Computed values

When the reaction Ti(Cp)* → Ti* + (Cp)* on Si-terminated C54-TiSi2(111) is calculated with harmonic transition-state theory on r²SCAN+rVV10//rev-vdW-DF2 (remark: the same calculation in rev-vdW-DF2 missed its lab check on barriers; the surface itself rearranges), the log10 k$_{b}$ (s⁻¹ per site, unit coverages) at 300 °C is 10.4.

We ran harmonic transition-state theory on RPBE//rev-vdW-DF2 on the reaction SiHI3* → SiHI2* + I* on Si-terminated hexagonal MoSi2(10-11) (remark: the surface itself rearranges; an adsorbate has partly split; the saddle is mainly another motion than the bond's breaking; further bonds break past the saddle) and found that its log10 k$_{b}$ (s⁻¹ per site, unit coverages) at 300 °C is 2.3.

When the splitting of surface-bound Si$_{2}$H$_{6}$ into 2 surface-bound SiH$_{3}$ fragments on the (110) face of molybdenum already carrying 2.9 (CH$_{3}$)$_{3}$CN per square nanometer (slab cell with a surface area of 1.75 nm²) is calculated with harmonic transition-state theory on RPBE//rev-vdW-DF2 (remark: an adsorbed state may be short-lived; the path may rise further; only an estimate, as no saddle converged), the log10 k$_{b}$ (s⁻¹ per site, unit coverages) at 300 °C is -16.8.

We ran harmonic transition-state theory on optB88-vdW//rev-vdW-DF2 on the reaction RuO(cymene)* → RuO* + cymene* on Ru(10-15) (cymene: p-cymene) (remark: the same calculation in rev-vdW-DF2 missed its lab check on barriers; the path may not begin at the reactant's pose) and found that its log10 k$_{b}$ (s⁻¹ per site, unit coverages) at 300 °C is 8.9.

When HF* → F* + H* on F-precovered Rh(111) (13.9 F atoms/nm²) (slab cell with a surface area of 1.01 nm²) is calculated with harmonic transition-state theory on optB88-vdW//rev-vdW-DF2 (remark: the same calculation in rev-vdW-DF2 missed its lab check on clean surfaces' barriers; an adsorbed atom has sunk below the surface; the products may have a lower form, or attract), the log10 k$_{b}$ (s⁻¹ per site, unit coverages) at 300 °C is 13.1.

When the step in which adsorbed Al(CH$_{3}$)$_{2}$ and adsorbed TiCl$_{4}$ react to give adsorbed Al(CH$_{3}$)$_{2}$Cl and adsorbed TiCl$_{3}$ on Al-terminated Al$_{3}$Ti(110) is calculated with harmonic transition-state theory on optB88-vdW//rev-vdW-DF2 (remark: the same calculation in rev-vdW-DF2 missed its lab check on barriers; an adsorbate has partly split; further bonds break past the saddle), the log10 k$_{b}$ (s⁻¹ per site, unit coverages) at 300 °C is 11.4.

We ran harmonic transition-state theory on RPBE//rev-vdW-DF2 on dissociation of adsorbed SiCl$_{3}$F into adsorbed SiCl$_{3}$ and an adsorbed F atom on Si-terminated PtSi(011) (axes b < a < c) and found that its log10 k$_{b}$ (s⁻¹ per site, unit coverages) at 300 °C is -7.4 and its log10 of the fraction of gas-phase collisions with the surface that lead to reaction at 300 °C is -15.6.

When the SiN(a) → N(a) + Si(a) dissociation step on the Si-terminated (112) facet of tetragonal WSi$_{2}$ is calculated with harmonic transition-state theory on optB88-vdW//rev-vdW-DF2 (remark: the same calculation in rev-vdW-DF2 missed its lab check on barriers; the saddle has no imaginary mode on a rigid slab), the log10 k$_{b}$ (s⁻¹ per site, unit coverages) at 300 °C is 8.5.

We ran harmonic transition-state theory on optB88-vdW//rev-vdW-DF2 on the reaction TaCl3* → TaCl2* + Cl* on Si-terminated TaSi2(10-12) (remark: the same calculation in rev-vdW-DF2 missed its lab check on barriers; the saddle is mainly another motion than the bond's breaking) and found that its log10 k$_{b}$ (s⁻¹ per site, unit coverages) at 300 °C is 8.8 and its log10 of the fraction of gas-phase collisions with the surface that lead to reaction at 300 °C is 0.0.

We ran harmonic transition-state theory on r²SCAN+rVV10//rev-vdW-DF2 on the reaction Ni(acac)2* → Ni(acac)* + acac* on Ni/Si-terminated NiSi(111) (acac: acetylacetonate) (remark: the same calculation in rev-vdW-DF2 missed its lab check on barriers; DFT didn't follow the whole path) and found that its log10 k$_{b}$ (s⁻¹ per site, unit coverages) at 300 °C is -10.6 and its log10 of the fraction of gas-phase collisions with the surface that lead to reaction at 300 °C is 0.0.